Computed values

crystal	symmetry	system	functional	remark	result
gaseous TaS2	-	name: tantalum disulfide	binary-encounter-Bethe (BEB) theory on G0W0 levels//ωB97X-D3(BJ)	not checked against measurements	k_ion (Maxwellian electrons, kBT = 2 eV) 9.7e-16 m³/s; k_ion (Maxwellian electrons, kBT = 3 eV) 6.4e-15 m³/s; k_ion (Maxwellian electrons, kBT = 5 eV) 3.3e-14 m³/s; k_ion (Maxwellian electrons, kBT = 10 eV) 1.4e-13 m³/s
O dangling bond (backed by two Hf) with Cl in place of the O near the interface of amorphous HfO2 on monolayer WS2	-	1.2 Å into the amorphous HfO2 from interface 1	HSE06+D3(BJ)	one site in one model; shallow levels aren't counted	energetically favored charge state across the whole bandgap of monolayer (ML) WS₂ 0.00 e
rutile (TiO₂)	-	Ir_Ti, charge +3, spin 1, about D2h symmetry, nucleus: Ir with 6 O at 1.88 to 1.89 Å, part of the defect and with the most spin	PBEsol on HSE06 geometries	the ground state is unsure	spin density integrated over the atom's Voronoi cell 0.892 electrons
W substituting for Cu at the Σ5 (310)[001] symmetric tilt grain boundary in θ-CuAl2	-	1.1 solute atoms per nm²	LAK + Landauer transport	the same calculation in r2SCAN missed its lab check on pure metals' clean boundaries; may include another fault beside the boundary; may not be converged	ΔγGB (specific resistance change from the clean GB) 0.386 fΩ m²; RA product 0.910 fΩ m²; mean electron reflection probability 45.3 %; G/A (Landauer) 0.4974 ×10¹⁵ S/m²
amorphous In-Ga oxide (In:Ga = 2:1)	-	O atom (bonded to 1 In and 3 Ga; 3.63 Å from the defect) at interstitial H (charge +1; as a hydroxyl; nearest metals In at 2.3 Å, In at 2.6 Å, In at 2.7 Å, In at 2.7 Å and Ga at 3.0 Å)	r2SCAN meta-GGA	such values missed their lab check; a learned potential made the glass	C_Q (e²qQ/h) of ¹⁷O 2.55 MHz; electric field gradient asymmetry parameter 0.46
the aqueous cleavage of the Ge-O bond of GeF3-OSiH3 (a cluster model of SiGe's oxide) by acid hydrolysis with H3O⁺	-	3 further explicit waters, etchant at 1 mol/L, associative path	PBE0-D3(BJ)/SMD//B3LYP-D4	this method missed its lab check	G(first intermediate, adduct) − G(separated reactants) at 25 °C 21.2 kJ mol⁻¹; Gibbs free energy of TS2 (Ge–O bond formation) relative to the separated reactants at 25 °C 25.5 kJ mol⁻¹; relative free energy at 25 °C of the adduct formed as the second intermediate, with the sum of the isolated reactants set to zero 4.5 kJ mol⁻¹; G(TS3, H transfer) − G(isolated reactants) at 25 °C 21.7 kJ mol⁻¹; G_rel of the 3rd intermediate (adduct, T = 25 °C, zero at isolated reactants) 6.5 kJ mol⁻¹; ΔG of adduct intermediate IM4 with respect to the separate reactants at 25 °C 12.3 kJ mol⁻¹
α-quartz GeO₂	P3₁21, trigonal	(Al_Ge + P_Ge) complex, charge +1, spin 1/2, about C1 symmetry, nucleus: Ge with 4 O at 1.73 to 1.75 Å, 3.99 Å from the atom with the most spin	r2SCAN on HSE06 geometries	HSE06, which gave the structure, may spread the hole too far	⁷³Ge quadrupolar coupling constant 12.0 MHz; spin density integrated over the atom's Voronoi cell -0.002 electrons
surface step PtF₆* + H* → PtF₅* + HF* on the (111) face of platinum	-	-	RPBE//rev-vdW-DF2	the path may rise further; only an estimate, as no saddle converged	reaction barrier referenced to the separately adsorbed reactants 0.44 eV
HfB₂	P6/mmm, hexagonal	Nb dissolved, rich limits set by the pure elements or spontaneous vacancies, ignoring other compounds	r2SCAN meta-GGA	not checked against measurements; may not be converged with the cell's size; this route is in doubt	Hf-rich equilibrium activation enthalpy of interstitial diffusion, with its most stable site as the zero of energy 15.35 eV; B-rich equilibrium activation enthalpy of interstitial diffusion, with its most stable site as the zero of energy 18.56 eV
2H-WS₂	P6₃/mmc, hexagonal	(Nb_W + Hᵢ) complex, 2H polytype, at the measured lattice, charge 0, C2v symmetry, local vibrational mode: the 5th highest of 5, mostly of atoms other than the defect's H, in a phonon gap	r2SCAN meta-GGA	-	mode KE fraction on one Nb (1.90 Å from defect H) 0.47; mode kinetic energy fraction on the larger contributor of 2 nearby W atoms 0.07; fractional contribution of a nearby tungsten atom to the kinetic energy of the mode (lesser of 2 such contributions) 0.07
InP	-	Ta_In, in its lowest form at each charge	r2SCAN meta-GGA	-	ε(2+/+) − Ev 0.40 eV; d(ET − EV)/dp, +2/+1 level -23 meV/GPa; ∂(E_CBM − ε(+2/+1))/∂P 108 meV/GPa
(101) surface of α-cristobalite SiO₂ with 4.9 Q³ silanols/nm²	-	band of the torsion of OH bonded to Si (mixed with the antisymmetric Ru-C stretch of C bonded to O and Ru; one mode per cell) at the reacting site after the step Ru(chd)(CO)3 → Ru(chd)(CO)2* + CO (chd = 1,3-cyclohexadiene), 1.6 nm² cell	rev-vdW-DF2	such values missed their lab check in r2SCAN+rVV10; the product may have lower forms	harmonic frequency ω 522 cm^-1
TaN	P-6m2, hexagonal	Fe_N	optB86b-vdW on r2SCAN geometries	not checked against measurements; may not be converged with the cell's size	Fe impurity formation energy, referenced to bulk Fe and N₂ 8.94 eV
a-In–Ga–Zn–O with cation ratio In:Ga:Zn = 2:1:1	-	In atom (bonded to 6 O; to 5 O without the defect; 3.45 Å from the defect) at interstitial H (charge +1; as a hydroxyl; nearest metals Zn at 2.6 Å, In at 2.7 Å, In at 3.0 Å, In at 3.0 Å and In at 3.0 Å)	r2SCAN meta-GGA	not checked against measurements; a learned potential made the glass; includes a lasting rearrangement of the glass; without the cell's charged background, about 0.2 eV higher per unit of positive charge; with the core hole its sign may differ	initial-state In 1s binding energy relative to the average for indium in the defect-free film -0.34 eV; In 1s BE shift (initial state only, same atom, defective minus pristine) -0.22 eV
amorphous In-Zn-O with In:Zn = 1:5	-	Zn atom (bonded to 4 O; 3.78 Å from the defect) at an O vacancy (charge +2; the missing O was bonded to 4 Zn; nearest metals Zn at 1.9 Å, Zn at 1.9 Å, Zn at 2.1 Å, Zn at 2.3 Å and Zn at 3.4 Å)	r2SCAN meta-GGA	not checked against measurements; a learned potential made the glass; includes a lasting rearrangement of the glass; without the cell's charged background, about 0.2 eV higher per unit of positive charge; with the core hole its sign may differ	initial-state Zn 1s binding energy relative to the average for zinc in the defect-free film 0.41 eV; Zn 1s BE shift (initial state only, same atom, defective minus pristine) 0.29 eV
reaction IrCp(CO)2* → Ir(CO)2* + (Cp)* on Ir(111) precovered with 5.6 NH per nm²	-	1.61 nm² cell	harmonic transition-state theory on rev-vdW-DF2	this method missed its lab check on clean surfaces' barriers; the layer rearranges into a lower form than its reference; the layer has a lower arrangement that the search missed; the barrier may be too high, as the path starts above the reactants' lowest state; counts from the reactant's rearranged layer; the top may be too high, as its layer is in a higher form than the reactant's; the search may have missed a lower arrangement of the layer; no saddle was found on the path; may be too fast, as any rise to the separated fragments isn't counted	log10(k1/s⁻¹), forward step, T = 200 °C -12.6; log10(k1/s⁻¹), forward step, T = 300 °C -7.7; log10(k1/s⁻¹), forward step, T = 400 °C -4.3
the reaction CHC(C)NCCHN* → CHC(C)N* + CCHN* on Co/Si-terminated CoSi2(110)	-	-	r2SCAN+rVV10//rev-vdW-DF2	the same calculation in rev-vdW-DF2 missed its lab check	transition-state energy relative to the adsorbed reactant 0.89 eV
HfO₂	Pca2₁, orthorhombic	(Zr_Hf + V_O) complex, charge +1, spin 1/2, on the O site with 3 Hf at a mean 2.10 Å, about C1 symmetry, nucleus: Hf with 6 O at 2.01 to 2.22 Å, 3.92 Å from the atom with the most spin	HSE06 hybrid DFT	the electron may be partly the host's own; the isotropic part lacks core polarization	smallest-magnitude principal value of the ¹⁷⁷Hf hyperfine tensor 41.7 MHz; hafnium-177 hyperfine interaction tensor eigenvalue with the middle absolute value 43.3 MHz; largest-magnitude principal value of the ¹⁷⁷Hf hyperfine tensor 63.8 MHz
Si₂Cl₆ decomposition (Si₂Cl₆* → 2 SiCl₃*) on Si-terminated NiSi₂(111) predosed with 5.2 CH₂CHCH₂ per nm²	-	1.15 nm² cell	optB88-vdW//rev-vdW-DF2	the same calculation in rev-vdW-DF2 missed its lab check on clean surfaces' barriers; the surface itself rearranges; the layer has a lower arrangement that the search missed; the barrier may be too high, as the path starts above the reactants' lowest state; the layer rearranges into a higher form than its reference, and a lower one may exist; the search may have missed a lower arrangement of the layer; the barrier may be too low, as DFT didn't follow the whole path	transition-state energy relative to the adsorbed reactant 6.85 eV
product complex for the gas-phase protonolysis reaction RuClF₄ + HCl → RuCl₂F₃ + HF	-	quartet	PBE0-D3(BJ)//ωB97X-D3(BJ)	not checked against measurements	ΔH_298 with respect to the isolated reactants -82.3 kJ mol⁻¹
amorphous In-Ga-Zn oxide (In:Ga:Zn = 1:2:1)	-	O atom (neighbours Ga at 1.83 Å (which has 5 O), Ga at 1.89 Å (5 O), In at 2.24 Å (6 O)), defect-free, quenched sample 8, 1 eV broadening, energy scale calibrated to ZnO's measured peak	r2SCAN with a full core hole	such values missed their lab check; a learned potential made the glass	oxygen K-edge XAS onset (0.25 Mb cross-section threshold) 532.39 eV; center of gravity of the O K-edge absorption from 528 to 548 eV 538.48 eV; X-ray absorption peak energy Ep (O K edge, 1st of 2 peaks) 533.9 eV; E_peak (O K-edge XAS, 2nd of 2 peaks) 536.8 eV
Ge	-	(Bi_Ge + Fᵢ) complex, at the measured lattice, charge 0, C3v symmetry, local vibrational mode: the only one, mainly a stretch of Ge-F	DFT (PBEsol)	the cell may be too small; may depend on the cell's size and k-points	harmonic frequency ω 341 cm^-1
a-In–Ga–Zn–O with cation ratio In:Ga:Zn = 5:1:6	-	O atom (bonded to 3 In and 1 Ga at 1.83 to 2.65 Å), defect-free, quenched sample 5	HSE06 on r2SCAN geometries	such values missed their lab check; a learned potential made the glass	C_Q (e²qQ/h) of ¹⁷O 3.70 MHz
amorphous Ga-Zn-O with Ga:Zn = 5:1	-	Ga atom (bonded to 5 O at 1.90 to 1.97 Å), defect-free, quenched sample 3	r2SCAN meta-GGA	such values missed their lab check; a learned potential made the glass	C_Q(⁷¹Ga) 18.0 MHz; electric field gradient asymmetry parameter 0.22